When orthorhombic cesium tetrathiomolybdate (Cs2MoS4) (Pnma) is calculated with r²SCAN+rVV10, the density ρ is 3.55 g/cm³, the energy relative to competing phases is -72 meV/atom and the energy of cohesion is 4.03 eV per atom.
When orthorhombic K2PtSn2 (Cmmm) is calculated with r²SCAN+rVV10, the density ρ is 5.64 g/cm³, the energy relative to competing phases is 76 meV/atom, the energy of cohesion is 3.34 eV per atom and the N(E_F) is 0.33 per eV per atom.
When Sr2MgGe2 (P4/mbm) is calculated with r2SCAN meta-GGA, the density ρ is 4.15 g/cm³, the energy relative to competing phases is 128 meV/atom, the energy of cohesion is 3.16 eV per atom and the N(E_F) is 0.49 per eV per atom.
As measured, NaAsS2 (P21/c) has a density of 2.86 g/cm³ (monoclinic, directly measured density). We ran r2SCAN meta-GGA on monoclinic NaAsS2 (P2_1/c) and found that its density ρ is 2.83 g/cm³, its energy relative to competing phases is 6 meV/atom and its energy of cohesion is 3.17 eV per atom.